First-principles data

Calculations on ScNiPt [Pnma] with r²SCAN yield a magnetization M of 0.12 Bohr magnetons per atom.